First-principles data

[MS2] VSe2, sheet, on the lattice of NbSe2: conduction band minimum below the vacuum level = 5.65 eV
[PBE] BN, two-dimensional crystal, +2.4% biaxial strain in its plane: conduction band minimum below the vacuum level = 1.41 eV
[HSEsol] NiIBr, two-dimensional crystal, +2% biaxial strain in its plane (remark: doubtful): conduction band minimum below the vacuum level = 3.84 eV
[r2SCAN] GeTe, sheet: conduction band minimum below the vacuum level = 3.30 eV
[PBEsol] HfSSe, two-dimensional crystal: conduction band minimum below the vacuum level = 5.06 eV
[rSCAN] BiCl3, two-dimensional crystal: conduction band minimum below the vacuum level = 4.21 eV
[r2SCAN] InSbSeTe2, two-dimensional crystal (remark: doubtful): conduction band minimum below the vacuum level = 4.87 eV
[LAK] Ba3SnO4, sheet, -1% uniaxial strain along a shortest lattice vector (remark: doubtful): conduction band minimum below the vacuum level = 3.32 eV
[HSE06@PBE] ZrPtS2Se2, sheet (remark: doubtful): conduction band minimum below the vacuum level = 4.75 eV
[HSE06@PBE] NbS2I2, two-dimensional crystal: conduction band minimum below the vacuum level = 3.46 eV
[PBE] MoO2Br2, two-dimensional crystal, +1% biaxial strain in its plane: conduction band minimum below the vacuum level = 5.43 eV
[PBEsol] ZrSSe, two-dimensional crystal (remark: doubtful): conduction band minimum below the vacuum level = 5.67 eV
[AM05] InS, two-dimensional crystal, -2.4% uniaxial strain along a shortest lattice vector: conduction band minimum below the vacuum level = 4.33 eV
[HSEsol] Bi2SeTe2, two-dimensional crystal: conduction band minimum below the vacuum level = 4.54 eV
[WC] MoSeTe, two-dimensional crystal (remark: doubtful): conduction band minimum below the vacuum level = 4.24 eV
[HSEsol] Sb2Ge2S5, sheet: conduction band minimum below the vacuum level = 4.92 eV